DFT results

Within r²SCAN, CaIn2 in P63/mmc, no. 194 (under biaxial strain of -1.2% in the (0001) plane) is found to have a near-Fermi-level density of states (DOS, window half-width ≈ 0.2 eV) of 0.116 states/eV per atom, a ΔE vs. the undeformed cell of 3.351 meV atom⁻¹ and a mean in-plane stress (negative in compression) of -1.632 GPa.
Within rev-vdW-DF2, TeMoO6 in Amm2, no. 38 (remark: doubtful) is found to have a near-Fermi-level density of states (DOS, window half-width ≈ 0.2 eV) of 0.127 states/eV per atom.
L12 LaPb3 (under biaxial strain of -1% in the (001) plane) was studied in DFT-LDA, where its near-Fermi-level density of states (DOS, window half-width ≈ 0.2 eV) equals 0.652 states/eV per atom, its ΔE vs. the undeformed cell equals 1.159 meV atom⁻¹ and its mean in-plane stress (negative in compression) equals -0.599 GPa.
AuCu3In4 in P3m1, no. 156 was studied in DFT-LDA, where its near-Fermi-level density of states (DOS, window half-width ≈ 0.2 eV) equals 0.356 states/eV per atom.
Within GGA-PBE, Sr2TiMnO6 in P4/mmm, no. 123 (+3% shear, axes [110] and [001]) (remark: not the ground state; doubtful) is found to have a near-Fermi-level density of states (DOS, window half-width ≈ 0.2 eV) of 0.074 states/eV per atom and a spin polarization P close to the Fermi level of 94.76 %.
Within r²SCAN, 1T-titanium diselenide in P-3m1, no. 164 (under biaxial strain of -0.75% in the (0001) plane) is found to have a near-Fermi-level density of states (DOS, window half-width ≈ 0.2 eV) of 0.251 states/eV per atom and a ⟨v_F⟩ of 4.123 10⁵ m/s.
NiO in Fm-3m was studied in GGA-PBEsol (remark: doubtful), where its near-Fermi-level density of states (DOS, window half-width ≈ 0.2 eV) equals 0.910 states/eV per atom and its ⟨v_F⟩ equals 4.233 10⁵ m/s.
ordered W0.5Mo0.5 in Amm2, no. 38 (uniaxial strain ∥ [010]: +1.5%) was studied in GGA-PBEsol, where its near-Fermi-level density of states (DOS, window half-width ≈ 0.2 eV) equals 0.536 states/eV per atom, its ΔE vs. the undeformed cell equals 4.374 meV atom⁻¹ and its tension-positive uniaxial stress equals 6.057 GPa.
Within rev-vdW-DF2, TiTa2NbC4 in R3m, no. 160 (under biaxial strain of -1% in the (0001) plane) is found to have a near-Fermi-level density of states (DOS, window half-width ≈ 0.2 eV) of 0.303 states/eV per atom.
Within optB88-vdW, TiMoN2 in P-6m2, no. 187 is found to have a near-Fermi-level density of states (DOS, window half-width ≈ 0.2 eV) of 0.346 states/eV per atom and a ⟨v_F⟩ of 2.036 10⁵ m/s.
SnSb in P4/mmm (+1.5% uniaxial strain along [110], other dimensions held) was studied in GGA-PBEsol, where its near-Fermi-level density of states (DOS, window half-width ≈ 0.2 eV) equals 0.582 states/eV per atom.
Within DFT-LDA, Mo2N (dimolybdenum nitride) in R-3m, no. 166 is found to have a near-Fermi-level density of states (DOS, window half-width ≈ 0.2 eV) of 0.577 states/eV per atom and a ⟨v_F⟩ of 4.024 10⁵ m/s.